## 2H-AlN, Zn-on-Al substitution complexed with a Si-on-Al substitution, charge +1, spin 1/2, about C1 symmetry, nucleus: Zn with 4 N at 1.95 to 2.22 Å, part of the defect, 2.22 Å from the atom with the most spin
HSE06 results
remark: the isotropic part lacks core polarization
⁶⁷Zn principal hyperfine coupling constant (smallest in magnitude): -35.7 MHz
⁶⁷Zn principal hyperfine coupling constant (intermediate in magnitude): -60.3 MHz
⁶⁷Zn principal hyperfine coupling constant (largest in magnitude): -63.4 MHz